Calculated properties

r²SCAN+rVV10 gives the band of the antisymmetric Si-N stretch of NH bonded to two Si (mixed with the bend of NH bonded to two Si; 9 modes per cell) on β-Si3N4(0001) with 6.0 Cl and 6.0 NH per nm² (1.5 nm² supercell) (remark: such values missed their lab check in r2SCAN+rVV10) a lowest harmonic normal-mode frequency within the band of 962 cm⁻¹ and a max. harmonic freq. in the band of 977 cm⁻¹.
transition-state theory on RPBE with r²SCAN+rVV10's prefactor gives Mg/Pt(100), single adatom at a close-packed step (remark: the same calculation in r2SCAN+rVV10 missed its lab check on barriers; the prefactor is assumed, and may be tenfold off) a push-out rate per path for descending the step at 25 °C of 0.0097 s⁻¹, a push-out rate per path for descending the step at 100 °C of 9.0 s⁻¹, a push-out rate per path for descending the step at 250 °C of 22000 s⁻¹ and a push-out rate per path for descending the step at 400 °C of 1.6e+06 s⁻¹.
PBEsol on HSE06 geometries predicts that a defect pair of a Zr dopant on a Hf site and a Zr dopant on a Hf site in o-HfO2 (Pca2_1) (charge -1, spin 1/2, about C1 symmetry, nucleus: Hf with 7 O at 2.04 to 2.27 Å, 3.52 Å from the atom with the most spin) (remark: hardly checked against measurements for such a metal; the electron may be partly the host's own; the isotropic part lacks core polarization) has a Hf-177 isotropic HFCC of 12.1 MHz and a ¹⁷⁷Hf anisotropic hyperfine parameter b (A∥ = a + 2b) of 0.39 MHz.
DFT-r2SCAN gives a substitutional Os impurity in Ru (P6_3/mmc) a QTAIM atomic charge q(Os) of -0.12 e, an atomic magnetic moment of osmium of 0 Bohr magnetons, a defect relaxation volume of 0.5 Å^3 and a shortest Os-Ru interatomic distance of 2.64 Å.